Simulation summary

r2SCAN+rVV10 gives one F atom on free-standing graphene with one divacancy (V2) (landing-site geometry) a guest–midplane distance of 1.64 Å, a net atomic charge of F from Bader analysis of -0.62 e, a F magnetic moment integrated in the PAW sphere of 0.00 μ_B, a distance from the guest F to the nearest C atom in the sheet of 1.43 Å and a maximum atomic displacement Δr_max within the membrane of 0.39 Å.
r2SCAN+rVV10 predicts that one Cr atom on free-standing pristine monolayer h-BN, at 2% biaxial tension (where it lands) (remark: this method missed its lab check) has a distance of the atom from the monolayer mid-plane of 2.57 Å.